Simulation summary

LDA predicts that GaN (wurtzite), Zr content 12.5% of cation sites, compensating cation vacancies 4.17% of cation sites (stress-free, one quasi-random Ga40Zr6N48 cell) (remark: not checked against measurements) has a c-axis longitudinal acoustic velocity with piezoelectric stiffening of 7.01 km/s.
r2SCAN+rVV10 predicts that the reaction N-H* + GaMe3 → N-GaMe2* + CH4 (first ligand exchange) on Si(100)-2×1 surface with one NH2 and one H per dimer and all NH2 groups aligned on one side of the row (1.18 nm² cell) (remark: its k-points omit Γ, so the gap may be too wide) has a calculated energy gap of the unreacted thin slab including surface states of 1.52 eV, a calculated gap between the highest occupied and lowest unoccupied levels of the thin slab at the transition state (surface states included) of 1.50 eV and a calculated thin-slab E_g including surface states after reaction and desorption of any gaseous byproduct of 1.45 eV.
DD-PBE0 on HSE06 geometries gives the As_{N} defect in wurtzite aluminum nitride (P63mc, no. 186) (charge +3, spin 1/2, about C1 symmetry, nucleus: Al with 3 N at 1.83 to 1.84 Å and 1 As at 2.53 Å, 2.53 Å from the atom with the most spin) (remark: the isotropic part lacks core polarization) an isotropic hyperfine parameter a for ²⁷Al of -3.83 MHz and an axial part b of the aluminum-27 hyperfine interaction (A∥ = A_iso + 2b) of 7.73 MHz.
LDA gives AlN (wurtzite), Zn content 16.7% and Ti content 16.7% of cation sites ((0001) film at +1% biaxial strain, one quasi-random Al32Zn8Ti8N48 cell) (remark: not checked against measurements) a static dielectric constant in the c-plane, strain-clamped of 10.52 and a static relative permittivity ε_r along c at constant strain of 13.60.